First-principles data

Compound	Case	Functional	Mean Ba-O bond length [Å]	Mean Ba-C bond length [Å]	Shortest intermolecular H-H contact [Å]	Shortest intermolecular C-H contact [Å]	Shortest intermolecular C-C contact [Å]
solid Ba(C14H23)2(thf) (C14H23 has SMILES CC(C)c1cc(C(C)C)c(C(C)C)[cH-]1)	molecular crystal, C2/c symmetry, primitive-cell Z = 2, hypothetical structure with the Sr analogue as template	rev-vdW-DF2	2.765	2.997	2.15	2.77	3.64